First-principles data

CsKClI (space group R3m) by r2SCAN -> formation energy -2.02 eV per atom
B1 ZnO by PBEsol -> density 6.922 g/cm³, mean distance to the nearest neighbour 2.137 Å, lattice constant a 4.274 Å, mean distance from the Zn site to its 6 nearest neighbours 2.137 Å; vs experimental value: density = 6.91 g/cm³ (rock salt), a = 4.275 Å (rocksalt, powder, 298 K, quenched to 1 bar, X-ray diffraction)
NiO, sheet by RPBE -> magnetic moment 0.63 μB per atom
ZrGeO4 (space group P-4m2, tetragonal) by PBE -> electron effective mass 0.26 electron masses
MnPtCuNi5 (space group Pmmm) by SevenNet-0 (machine-learned potential) -> bulk modulus 175 GPa
In2GaAlO6 (space group P-6m2) by SCAN -> calculated smallest direct gap 2.692 eV
Mo2SSe2Te (space group Pm), -3% uniaxial strain along [010] by GW (G₀W₀@PBE) -> calculated smallest direct gap 1.375 eV
ordered NiSi0.25Ge0.75 (space group Pmn21, orthorhombic), +2% [001] uniaxial strain by LDA -> density of states within about 0.4 eV of the Fermi level 0.300 states/eV per atom, energy relative to the unstrained cell 2.306 meV/atom, uniaxial stress, positive in tension 2.752 GPa